polar Pca2_1 Hf₀.₅Zr₀.₅O₂(001) slab between the (110) faces of two molybdenum electrodes shorted together, 8 cation planes thick, ordered alloy, bcc Mo strained to fit the film, abrupt single-domain model, polarization counted from cubic fluorite, with Sr in place of all the outermost cations and 1 O removed for each outermost cation at its top interface, at the bottom electrode by PBEsol on r2SCAN+rVV10 geometries (remark: the same calculation in r2SCAN+rVV10 missed its lab check; includes any change in the interface's bonding) → change in electron barrier height on polarisation reversal (pointing away from the electrode minus towards it) 0.38 eV
tetragonal (P4mm) BaTiO₃(001) sandwiched between short-circuited Pt(001) electrodes, 17 cation planes thick, ending in BaO, fcc Pt strained to fit the film, abrupt single-domain model, with Pb in place of all the outermost cations at its top interface, at the bottom electrode by PBEsol with a finer k-mesh on r2SCAN+rVV10 geometries (remark: the same calculation in r2SCAN+rVV10 missed its lab check; includes any change in the interface's bonding) → change in electron barrier height on polarisation reversal (pointing away from the electrode minus towards it) -0.46 eV